First-principles data

Pd2Ca2TeSeO12 [C2] by r2SCAN meta-GGA → enthalpy of mixing ΔH_mix from the P312 end members CaPdSeO6 and CaPdTeO6 2.187 meV per atom